{"compound": "wurtzite InN", "space_group": "P63mc", "system": "Sb on In's site", "method": "HSE06", "nearest-neighbour Sb–N distance, charge state +2 [Å]": 2.02, "Sb displacement from the ideal lattice site, charge state +2 [Å]": 0.01}
{"compound": "Al7BN8", "space_group": "Cm", "system": "Sb incorporated on the Al sublattice, an ordered alloy, on the 4b site with 4 N neighbours at a mean 1.90 Å", "method": "HSE06", "nearest-neighbour Sb–N distance, charge state -2 [Å]": 2.13, "Sb displacement from the ideal lattice site, charge state -2 [Å]": 0.37, "nearest-neighbour Sb–N distance, charge state -3 [Å]": 2.20, "Sb displacement from the ideal lattice site, charge state -3 [Å]": 0.45}
{"compound": "wurtzite AlN", "space_group": "P63mc", "system": "Sb incorporated on the Al sublattice", "method": "r2SCAN", "nearest-neighbour Sb–N distance, charge state 0 [Å]": 2.08, "Sb displacement from the ideal lattice site, charge state 0 [Å]": 0.04, "nearest-neighbour Sb–N distance, charge state -1 [Å]": 2.12, "Sb displacement from the ideal lattice site, charge state -1 [Å]": 0.26, "nearest-neighbour Sb–N distance, charge state -2 [Å]": 2.16, "Sb displacement from the ideal lattice site, charge state -2 [Å]": 0.43}
{"compound": "c-BN", "system": "Sb incorporated on the B sublattice", "method": "DD-RSH-CAM", "nearest-neighbour Sb–N distance, charge state +2 [Å]": 1.85, "Sb displacement from the ideal lattice site, charge state +2 [Å]": 0.01, "nearest-neighbour Sb–N distance, charge state +1 [Å]": 1.88, "Sb displacement from the ideal lattice site, charge state +1 [Å]": 0.17, "nearest-neighbour Sb–N distance, charge state 0 [Å]": 1.90, "Sb displacement from the ideal lattice site, charge state 0 [Å]": 0.29}
{"compound": "ordered Sc0.125Al0.875N", "space_group": "Cm", "system": "Sb incorporated on the Sc sublattice, an ordered alloy", "method": "r2SCAN", "remark": "this charge state isn't settled", "nearest-neighbour Sb–N distance, charge state -2 [Å]": 2.12, "Sb displacement from the ideal lattice site, charge state -2 [Å]": 0.44}
{"compound": "alpha-Si3N4", "space_group": "P31c", "system": "Sb on Si's site, on the 6c site with 4 N neighbours at a mean 1.74 Å", "method": "HSE06", "remark": "this charge state isn't settled", "nearest-neighbour Sb–N distance, charge state +1 [Å]": 1.91, "Sb displacement from the ideal lattice site, charge state +1 [Å]": 0.09, "nearest-neighbour Sb–N distance, charge state -1 [Å]": 2.06, "Sb displacement from the ideal lattice site, charge state -1 [Å]": 1.69, "nearest-neighbour Sb–N distance, charge state -2 [Å]": 2.06, "Sb displacement from the ideal lattice site, charge state -2 [Å]": 1.75}
{"compound": "ordered In0.125Al0.875N", "space_group": "Cm", "system": "Sb incorporated on the Al sublattice, an ordered alloy, on the 2a site with 4 N neighbours at a mean 1.91 Å", "method": "r2SCAN", "nearest-neighbour Sb–N distance, charge state +2 [Å]": 1.98, "Sb displacement from the ideal lattice site, charge state +2 [Å]": 0.02, "nearest-neighbour Sb–N distance, charge state 0 [Å]": 2.09, "Sb displacement from the ideal lattice site, charge state 0 [Å]": 0.13, "nearest-neighbour Sb–N distance, charge state -1 [Å]": 2.15, "Sb displacement from the ideal lattice site, charge state -1 [Å]": 0.33}